Simulation summary

| Compound | Space group | Case | Functional | Remark | Defect formation enthalpy ΔHf [eV] |
|---|---|---|---|---|---|
| Pb4Sn3S5Se2 | Cm, #8 | neutral Li_i, 42-atom cell, from the pure elements | PET-MAD-S 1.6 (machine-learned potential) | - | -0.91 |
| BiSBr | P21/m | neutral Bi vacancy, 24-atom cell, from the pure elements | MACE-MPA-0+D3(BJ) (machine-learned potential) | - | 2.96 |
| InGaAsSb | P-4m2, #115 | neutral Ga_In, 32-atom cell, from the pure elements | r²SCAN+D3(BJ) | - | -0.05 |
| CsRbAuP | P2_1/m, #11 | neutral V_Rb, 32-atom cell, from the pure elements | r²SCAN | - | 1.08 |
| Ga3PAs2 | Pm, #6 | neutral Ga_As (site 2 of 4), 24-atom cell, from the pure elements | PBEsol+D3(BJ) | doubtful | 1.72 |
| Y4Ni3Bi8 | P-4m2, #115 | neutral Ni_i, 30-atom cell, from the pure elements | MS-PBEl | doubtful: it includes the strain energy of another functional's geometry | -0.15 |
| Ti4TaGe3 | I4/mcm | neutral Ta vacancy, 32-atom cell, from the pure elements | PBEsol | - | 2.01 |
| Sr2La4Sn3O2 | I4/mmm, #139 | neutral V_Sr, 33-atom cell, from the pure elements | HSE06 | doubtful: it includes the strain energy of another functional's geometry | 3.49 |
| Nb2MoAlC2 | P3m1, #156 | neutral V_Al (next to 6 Al, 3 Mo and 3 Nb), 48-atom cell, from the pure elements | r²SCAN | doubtful | 2.18 |
| CoPdSi4 | R-3m, #166 | neutral V_Pd, 24-atom cell, from the pure elements | OFR2 | doubtful: it includes the strain energy of another functional's geometry | 2.57 |
| Ti5Hf2C2N5 | P-1, #2 | neutral V_N (next to 6 Ti), 28-atom cell, from the pure elements | PBEsol | - | 2.98 |
| Ti3VC2N2 | P4/mmm | neutral Ti vacancy (next to 4 C and 2 N), 32-atom cell, from the pure elements | TM | doubtful: it includes the strain energy of another functional's geometry | 6.06 |
| SrAuZnGa2 | I-4m2, #119 | neutral V_Ga, 25-atom cell, from the pure elements | MACE-MPA-0 (machine-learned potential) | - | 0.97 |
| HfIr3B4 | P6_3/m, #176 | neutral Ir_Hf, 32-atom cell, from the pure elements | PBEsol | - | 4.16 |
| LaScCu4 | P6/mmm, #191 | neutral Sc_La, 24-atom cell, from the pure elements | r²SCAN | - | 0.65 |
| Ga3Al5P4As4 | R3m, #160 | neutral V_As (next to 1 Al and 3 Ga), 48-atom cell, from the pure elements | HSE06 | doubtful: it includes the strain energy of another functional's geometry | 3.77 |
| YSc3C2S2 | P3m1, #156 | neutral C_S (next to 6 Sc), 32-atom cell, from the pure elements | PBEsol | - | 6.11 |
| Fe3PtNi4 | R-3m, #166 | neutral Ni_Fe, 32-atom cell, from the pure elements | PBEsol | - | -0.15 |
| Hg2ZnSe3 | P3m1, #156 | neutral V_Se (next to 3 Hg and 1 Zn), 24-atom cell, from the pure elements | HSE06 | doubtful: it includes the strain energy of another functional's geometry | 2.16 |
| WMo3S2Te6 | Cm, #8 | neutral V_Mo (site 3 of 3), 24-atom cell, from the pure elements | OFR2 | doubtful: it includes the strain energy of another functional's geometry | 3.15 |
| InAl7PAs7 | Cm, #8 | neutral P_As (site 4 of 5), 32-atom cell, from the pure elements | PBEsol | - | -0.20 |
| KH3Cu2P2O8F2 | C2/m | neutral O vacancy (site 3 of 3), 36-atom cell, from the pure elements | SevenNet-0 (machine-learned potential) | - | 3.36 |
| InAl5Sb6 | Pm, #6 | neutral V_Sb (site 5 of 6), 24-atom cell, from the pure elements | r²SCAN | - | 3.81 |
| YPd6Al | P4/mmm, #123 | neutral V_Y, 32-atom cell, from the pure elements | PET-OMat-S (machine-learned potential) | - | 4.97 |
| Sr6Ga5N | R-3c | neutral Sr vacancy, 24-atom cell, from the pure elements | r²SCAN | - | 1.73 |
| B3N2As | P3m1, #156 | neutral V_As (site 1 of 2), 48-atom cell, from the pure elements | r²SCAN | - | -0.37 |
| CuFeCo4Se8 | I-4m2, #119 | neutral V_Se (next to 3 Co and 1 Cu), 28-atom cell, from the pure elements | r²SCAN | not the ground state | 2.45 |
| ZrIrCuAl | F-43m | neutral Zr vacancy, 32-atom cell, from the pure elements | MACE-MPA-0 (machine-learned potential) | - | 0.72 |
| CrNi9Cu2 | P4/mmm, #123 | neutral Cr_Ni (site 3 of 4), 48-atom cell, from the pure elements | BEEF-vdW | doubtful: it includes the strain energy of another functional's geometry | 0.52 |
| Pt2Ni2Cu2Al9 | P3m1, #156 | neutral V_Pt (site 1 of 2), 45-atom cell, from the pure elements | HSE06 | doubtful: it includes the strain energy of another functional's geometry | 3.49 |
| Ba2Ag4Ga3Al | C222, #21 | neutral V_Ag (site 1 of 3), 30-atom cell, from the pure elements | AM05 | doubtful: it includes the strain energy of another functional's geometry | 1.00 |
| HfTi3C2 | P-3m1, #164 | neutral V_Hf, 36-atom cell, from the pure elements | TM | doubtful: it includes the strain energy of another functional's geometry | 5.24 |